H3BO3 [R-3] by the Bethe-Salpeter equation for an X-ray absorption spectrum (on r2SCAN's bands) => cross-section at the first peak of the O K edge by the Bethe-Salpeter equation 1.844 Mb